First-principles data

[r2SCAN+rVV10] clean Si(111)-2x2, adatom model, reaction Ge2H6(g) → GeH3* + GeH3* (dissociative adsorption; GeH3 goes to the Si rest atom and GeH3 to the Si adatom) at an adatom and the nearest rest atom (bare Si and bare Si), surface cell area 1.54 nm² (remark: not checked against measurements): adsorption energy before reaction (negative if bound) = -0.38 eV, reaction energy (from the separated reactants to the product) = -2.18 eV
[HSE06-D3(BJ)//r2SCAN+rVV10 with a ωB97M-V cluster correction] geminal-silanol-terminated α-quartz SiO2(0001) (9.7 OH nm⁻²), etch step (*O)2SiF2 + HBr(g) → (*O)SiBrF2 + *OH (HBr breaking the Si-O back bond), 1.44 nm² supercell (remark: not checked against measurements): adsorption energy before reaction (negative if bound) = -0.51 eV, reaction energy (from the separated reactants to the product) = 0.73 eV